DFT results

F-43m SiGe(110) on Fd-3m Si(100), fit 3; r2SCAN+rVV10 with HSE06 band edges; VBM of the film relative to the substrate: 0.218 eV; CBM of the film relative to the substrate: 0.111 eV; vs measured: the interface of Si with Si0.5Ge0.5: valence band offset 240 meV (Si0.5Ge0.5's edge is the higher, film, strained, on Si0.75Ge0.25 buffer, error 60 meV, in situ x-ray photoemission), conduction band offset 60 meV (in size, film, 298 K, superlattice layers thicker than critical thickness, approximate, I-V transport)
orthorhombic Ag2O3 (010) covered by rhombohedral InSe (0001), lattice match 2; r2SCAN+rVV10 with HSE06 band edges; VBM of the film relative to the substrate: 0.618 eV; CBM of the film relative to the substrate: 0.0409 eV
hexagonal WSe2 (0001) covered by monoclinic As2Se3 (010); r2SCAN+rVV10 with HSE06 band edges; VBM of the film relative to the substrate: -0.483 eV; CBM of the film relative to the substrate: 0.0660 eV
tetragonal BaTiO3 (110) covered by tetragonal Ba2ZrO4 (001), lattice match 2; r2SCAN+rVV10 with HSE06 band edges; VBM of the film relative to the substrate: 1.12 eV; CBM of the film relative to the substrate: 2.45 eV
tetragonal BiOBr (001) covered by hexagonal PrBr3 (10-11); r2SCAN+rVV10 with HSE06 band edges (remark: 4f levels left out); VBM of the film relative to the substrate: 0.275 eV; CBM of the film relative to the substrate: 1.79 eV
P4bm Ba2TiSi2O8(100) on Pnma Cs2S(001); r2SCAN+rVV10 with HSE06 band edges; VBM of the film relative to the substrate: -3.88 eV; CBM of the film relative to the substrate: -1.23 eV
cubic Li2S (111) covered by tetragonal MgGeAs2 (110); r2SCAN+rVV10 with HSE06 band edges; VBM of the film relative to the substrate: 0.666 eV; CBM of the film relative to the substrate: -2.15 eV
cubic GaAs (100) covered by rhombohedral TlBiS2 (01-12), lattice match 4; r2SCAN+rVV10 with HSE06 band edges; VBM of the film relative to the substrate: -0.173 eV; CBM of the film relative to the substrate: -1.08 eV
cubic CaTe (100) covered by TiO2 (100) [P42/mnm]; r2SCAN+rVV10 with HSE06 band edges; VBM of the film relative to the substrate: -2.95 eV; CBM of the film relative to the substrate: -1.59 eV
cubic Si (100) covered by cubic Ba2MgWO6 (110), lattice match 4; r2SCAN+rVV10 with HSE06 band edges; VBM of the film relative to the substrate: -3.55 eV; CBM of the film relative to the substrate: -0.378 eV
P2/c MgWO4(110) on Ia-3 In2O3(110); r2SCAN+rVV10 with HSE06 band edges; VBM of the film relative to the substrate: -0.350 eV; CBM of the film relative to the substrate: 1.86 eV
P21/c XeF4(11-1) on P63/mmc AgCoO2(0001); r2SCAN+rVV10 with HSE06 band edges; VBM of the film relative to the substrate: -1.58 eV; CBM of the film relative to the substrate: 0.276 eV
P-4m2 AlInP2(100) [zincblende (110)] on I4/mmm Ba4As2O(001); r2SCAN+rVV10 with HSE06 band edges; VBM of the film relative to the substrate: -0.481 eV; CBM of the film relative to the substrate: 0.574 eV
R-3m Ca2AsI(10-14) on Fdd2 Ba3P4(100); r2SCAN+rVV10 with HSE06 band edges; VBM of the film relative to the substrate: -0.562 eV; CBM of the film relative to the substrate: 0.472 eV
cubic BaSnO3 (100) covered by cubic KZnF3 (100); r2SCAN+rVV10 with HSE06 band edges; VBM of the film relative to the substrate: -1.85 eV; CBM of the film relative to the substrate: 1.94 eV
C2/c Nb2O5(100) on Pmc21 AlInN2(010) [wurtzite (10-10)]; r2SCAN+rVV10 with HSE06 band edges; VBM of the film relative to the substrate: -1.40 eV; CBM of the film relative to the substrate: 0.193 eV